Crystal, Space group, Functional, Shortest Nb–neighbor distance in the first coordination shell [Å], Longest center-to-vertex distance in the Nb coordination polyhedron [Å]
Nb2MoVO8, Pm, DFT (PBEsol), 1.944, 2.070
titanium niobium nitride Ti2Nb3N5, C2/m, DFT (r2SCAN), 2.188, 2.220
lanthanum yttrium niobium oxide LaYNb2O8, C2, DFT (PBE), 1.858, 1.911
Y2TaNbO8, C2, DFT (PBE), 1.846, 1.936